Crystal	System	Functional	Remark	Infrared band strength per cell for out-of-plane polarisation [km/mol]
bare silicon (001) surface with a 2×1 reconstruction	band of the As-H stretch of AsH2 bonded to Ge (the lower in wavenumber of 2 such; one mode per cell) at the reacting site after the step AsH3(g) → AsH2* + H* (at neighbouring atoms of two dimers in one row (bare Ge and bare Ge)), A$_{cell}$ = 2.4 nm²	r2SCAN+rVV10	not checked against measurements; this method's intensities are noisy on Si and Ge, and weak ones by twofold or more; the product may have lower forms	1.6
OH-terminated α-cristobalite SiO$_2$(101) with 4.9 single Si-OH groups per nm²	band of the O-H stretch of weakly hydrogen-bonded OH bonded to Si (the lower in wavenumber of 2 such; one mode per cell) at the reacting site before the step Hf-O-H* + HfCl4 → Hf-O-HfCl3* + HCl (earlier: HfCl4 binds at O-H and loses Cl as HCl, then H2O replaces the grafted group's Cl with OH, releasing HCl (three times)), A$_{cell}$ = 1.6 nm²	r2SCAN+rVV10	not checked against measurements	16